detailed balance with unit sticking on optB88-vdW//rev-vdW-DF2 gives CH$_{3}$I on η2-CuAl(001), Al/Cu termination, axes chosen so that b < c < a (remark: the same calculation in rev-vdW-DF2 missed its lab check on binding energies) a log10 of the rate constant for desorption in s⁻¹ at 200 °C of 8.4, a log10 of the rate constant for desorption in s⁻¹ at 300 °C of 9.5 and a log10 of the rate constant for desorption in s⁻¹ at 400 °C of 10.2. detailed balance with unit sticking on RPBE//rev-vdW-DF2 predicts that surface-bound AlClI$_{2}$ on aluminum-terminated NiAl(100) (remark: the same calculation in rev-vdW-DF2 missed its lab check on binding energies; some starts fell apart, so it may be short-lived) has a log10 of the rate constant for desorption in s⁻¹ at 200 °C of -3.9, a log10 of the rate constant for desorption in s⁻¹ at 300 °C of -0.2 and a log10 of the rate constant for desorption in s⁻¹ at 400 °C of 2.3. detailed balance with unit sticking on r2SCAN+rVV10//rev-vdW-DF2 gives Al(C$_{2}$H$_{5}$)Br$_{2}$ adsorbed on the ZrAl$_{3}$(110) surface, D0₂₃ structure, Al-terminated (remark: the same calculation in rev-vdW-DF2 missed its lab check on binding energies) a log10 of the rate constant for desorption in s⁻¹ at 200 °C of -5.0, a log10 of the rate constant for desorption in s⁻¹ at 300 °C of -1.1 and a log10 of the rate constant for desorption in s⁻¹ at 400 °C of 1.6. detailed balance with unit sticking on rev-vdW-DF2 gives EtCpH adsorbed on Al-terminated Ni2Al3(10-11) (EtCpH: 1-ethylcyclopentadiene) (remark: this method missed its lab check on binding energies) a log10 of the rate constant for desorption in s⁻¹ at 200 °C of -2.1, a log10 of the rate constant for desorption in s⁻¹ at 300 °C of 1.6 and a log10 of the rate constant for desorption in s⁻¹ at 400 °C of 4.1. detailed balance with unit sticking on optB88-vdW//rev-vdW-DF2 predicts that single-atom Cl adsorbate on the mixed Al+Ru termination of RuAl(110) (remark: the same calculation in rev-vdW-DF2 missed its lab check on binding energies) has a log10 of the rate constant for desorption in s⁻¹ at 200 °C of -23.9, a log10 of the rate constant for desorption in s⁻¹ at 300 °C of -17.3 and a log10 of the rate constant for desorption in s⁻¹ at 400 °C of -12.6. detailed balance with unit sticking on rev-vdW-DF2 predicts that SiBr$_{2}$ adsorbed on the Si-terminated HfSi(210) surface (b < c < a) (remark: this method missed its lab check on binding energies; some starts fell apart, so it may be short-lived) has a log10 of the rate constant for desorption in s⁻¹ at 200 °C of -13.1, a log10 of the rate constant for desorption in s⁻¹ at 300 °C of -7.9 and a log10 of the rate constant for desorption in s⁻¹ at 400 °C of -4.3. detailed balance with unit sticking on RPBE//rev-vdW-DF2 gives CH$_{3}$* on Al/Cu-terminated θ-CuAl$_{2}$(101) (remark: the same calculation in rev-vdW-DF2 missed its lab check on binding energies) a log10 of the rate constant for desorption in s⁻¹ at 200 °C of -2.3, a log10 of the rate constant for desorption in s⁻¹ at 300 °C of 0.8 and a log10 of the rate constant for desorption in s⁻¹ at 400 °C of 2.9.